When CsPd2Cl5 (cesium palladium chloride) (Pnma, #62) is calculated with r2SCAN+rVV10, the hole eff. mass (b direction) is 5.5 m_0, the m*_h,∥c is 14 m_0 and the a-axis hole effective mass is 37 m_0.

We ran HSE06 on CeAgH2Br8 (P-1) and found that its maximum absolute site-projected moment within Ag spheres is 0.30 Bohr magnetons and its maximum absolute site-projected moment within Br spheres is 0.13 Bohr magnetons.

We ran r2SCAN+rVV10 on Na3Ce2NpTe6 (C2/m) and found that its electron DOS effective mass is 2.3 m_0, its CB effective density of states at 300 K is 8.5e+19 per cm³, its energy of the next same-spin conduction band above the lowest conduction band is 0.00 eV, its energy distance to the bottom of the conduction band of opposite spin is 0.29 eV, its valence-band density-of-states effective mass is 19 m_0 and its effective density of states in the valence band at 300 K is 2e+21 per cm³.

When the Sc-Ga compound ScGa2 (I41/amd, #141) is calculated with r2SCAN, the width of the hyperbolic region is 0.00 eV and the avg. Im ε_inter for λ from 800 to 2500 nm is 49.

When Tl2InAt3 (Immm) is calculated with HSE06, the calculated direct gap E_g^dir is 1.56 eV, the calculated energy gap including spin-orbit interaction is 1.07 eV and the calculated SOC-corrected minimum direct gap is 1.07 eV.

When Hf3AlC2 MAX phase is calculated with r2SCAN, the average volume per atom is 15.2 Å^3/atom.

We ran r2SCAN on Tb5Ge3B (P63/mcm) and found that its number of electrons in occupied 2p states per B atom is 2.3 and its occupied B 2p band center relative to the Fermi level is -1.23 eV.

We ran r2SCAN+rVV10 on La2PS (R-3m) and found that its intraband plasma frequency is 4.37 eV, its v_F,rms is 7.35 ×10⁵ m/s, its resistivity–mean free path product (ρλ) is 19.5 ×10⁻¹⁶ Ω m², its minimum plasma frequency is 4.29 eV, its maximum plasma energy ħω_p is 4.52 eV and its product of bulk resistivity and mean free path (ρ_0λ) along the optimal axis is 18.1 ×10⁻¹⁶ Ω m².

When K2H2Po (C2/c, #15) is calculated with r2SCAN+rVV10 shifted to the HSE06 gap, the index of refraction at 33° to the a-axis for a wavelength of 589 nm is 2.07, the index of refraction along b at a wavelength of 589 nm is 2.12 and the principal refractive index at 589 nm (axis inclined 53° to c) is 2.13.

We ran r2SCAN on the Mo-Pd-Pt compound MoPd4Pt (P2/m, #10) and found that its Mo 4d PDOS at E_F (states/eV/Mo atom) is 1.48, its Pd 4d PDOS at E_F (states/eV/Pd atom) is 0.62 and its Pt 5d PDOS at E_F (states/eV/Pt atom) is 0.64.

We ran r2SCAN+rVV10 shifted to the HSE06 gap on carbon dioxide (Pa-3, #205) and found that its direct absorption onset at α = 10 μm⁻¹ is 9.89 eV, its direct contribution to the absorption coefficient at 589 nm is 0.00 per μm and its ideal solar cell efficiency η (thickness L = 0.5 μm, direct absorption) is 0.0 %.

We ran r2SCAN on Mg5Pd2Au (Pbam) and found that its mean Bader atomic volume of magnesium is 6.4 Å³, its mean Bader atomic volume of palladium is 35.6 Å³ and its mean Bader atomic volume of gold is 36.9 Å³.